Simulation summary

bare TiN(100), bis(acetylacetonato)dicarbonylruthenium adsorbed, 1.78 nm² cell; r2SCAN+rVV10 (remark: the adsorbed molecule has a nearly broken bond); shortest distance from the molecule's O to the surface's Ti 2.00 Å; elongation of the molecule's most stretched Ru-O bond on adsorption 87 %; net Bader charge of the adsorbed molecule -1.67 e
amorphous HfO2 with 6.7 OH per nm², reaction O-H* + Hf(NMe2)4 → O-Hf(NMe2)3* + HNMe2 (Hf(NMe2)4 = tetrakis(dimethylamido)hafnium) at a full inhibitor layer of phenylphosphonic acid (bound by PhPO3H2 + OH* → PC6H5O3* + H* + H2O; 3.3 per nm²), less one molecule per cell,, 1.19 nm² cell, gas at 10 Pa; transition-state theory on ωB97M-V//r2SCAN+rVV10 (remark: not checked against measurements; one patch of a glass that a learned potential made; with estimated vibrations); log10 of the rate constant of the reaction from the adsorbed state in s⁻¹ (250 °C) 6.8
amorphous SiO2 with 4.1 OH/nm², MoO2Cl2 adsorbed on a full inhibitor layer of (dimethylamino)dimethyl(octyl)silane (bound by SiMe2(nOct)(NMe2) + H* → SiC10H23* + C2H7N; 2.8 per nm²), less one molecule per cell,, 1.45 nm² supercell; optB88-vdW//r2SCAN+rVV10 (remark: not checked against measurements; one patch of a glass that a learned potential made; the reference layer relaxed to a lower form; the slab has a lower form); molecular adsorption energy (negative if bound) -0.73 eV
bare W(110), reaction Hf(MeCp)2Me2 → C14H19Hf* + H* (by C-H scission; Hf(MeCp)2Me2 = dimethylbis(methylcyclopentadienyl)hafnium) at a full inhibitor layer of bis(dimethylamino)dimethylsilane (bound by SiMe2(NMe2)2 → SiC4H12N* + C2H6N*; 1.3 per nm²), 1.48 nm² cell, gas at 10 Pa; transition-state theory on rev-vdW-DF2//r2SCAN+rVV10 (remark: not checked against measurements; the inhibitors move aside, over an unknown barrier; with estimated vibrations); Arrhenius activation energy of the reaction from the adsorbed state (250 °C) 1.24 eV; log10 of the rate constant of the reaction from the adsorbed state in s⁻¹ (250 °C) -0.7; log10 of the reverse rate constant in s⁻¹ (250 °C) 6.2; log10 of the reaction probability per collision (250 °C) -14.5